DFT results

At the DFT-PBEsol level, NbTiZnIn (P4mm, tetragonal) shows a softest optical mode frequency at q = 0 (negative if unstable) of 104.9 cm⁻¹, an ab-plane electron-phonon resistivity at 300 K of 12.93 μΩ·cm, a phonon contribution to the c-axis resistivity at 300 K of 58.97 μΩ·cm, an e-ph coupling constant of 0.237 and a mean free path of electrons at 300 K of 8.991 nm.